Simulation summary

formula, space group, system, method, remark, result
Pd2Hf3Si4, C2/m, -, r2SCAN, -, mean distance from Pd to its 4 nearest neighbours 2.414 Å
Ti3Sn, Pm-3m, "Fe replacing Ti, 1 in every 24 substituted", PBEsol, -, substitution energy 0.60 eV
Cs2SnCl4Br2, I4/mmm, -, HSE06, -, calculated widest gap near the Fermi level 3.485 eV; calculated gap between filled and empty levels 3.485 eV
MoNiCu2, P4mm, -, r2SCAN, -, volume 12.2 Å³/atom
ordered CuGa2PSe1.5S0.5, C2, -, r2SCAN, -, energy of formation -0.57 eV/atom
MgCdS2, Pmmn, "(010) surface, 7.9 Å film", MS2, -, ionization energy 5.46 eV
Nb3MoAl2C2, P3m1, "Ta replacing Nb (site 1 of 3), 1 in every 12 substituted", rev-vdW-DF2, -, density of states within about 0.4 eV of the Fermi level 0.398 states/eV per atom
MgGeP2, I-42d, "Pd substituting for Mg, 1 in 8", r²SCAN-L, -, substitution energy 1.62 eV
Li4CuNBr2, Immm, "Te replacing Br, 1 in every 10 substituted", r²SCAN+D3(BJ), -, substitution energy 1.68 eV
Ba2Sr7, P-3m1, "(10-11) surface, 10.5 Å film", r²SCAN+D3(BJ)+SOC, doubtful: it includes the strain energy of another functional's geometry, surface energy 0.44 J/m2
Mg2GeSi2O8(0 0 1) slab, C2/m, 15.2 Å thin film, optB88-vdW, -, ionization energy 6.75 eV
MgSc2InN, P4/mmm, "neutral H interstitial, periodic cell with 30 atoms", r²SCAN+D3(BJ)-ATM, -, density of states within about 0.4 eV of the Fermi level 0.220 states/eV per atom
mercury telluride, P3221, "Zr replacing Hg, 1 in every 12 substituted", LDA, doubtful: it includes the strain energy of another functional's geometry, substitution energy -1.06 eV
Pd9NiSn2, P4/mmm, "Pb replacing Sn, 1 in every 4 substituted", WC, -, density of states within about 0.4 eV of the Fermi level 0.999 states/eV per atom; spin polarisation near the Fermi level -21.62 %
Nb2Co3Ag, Ama2, "neutral Ag-on-Co antisite defect (site 1 of 3), periodic cell with 36 atoms", PBEsol, -, mean outward shift of the defect site's first shell of neighbours 0.088 Å; largest shift of a host atom 0.189 Å
ordered Hf0.25Zr0.5Ti0.25Te2, P2/m, "atomically thin sheet, 1-layer-thick film", r²SCAN+D3(BJ), -, work function 4.91 eV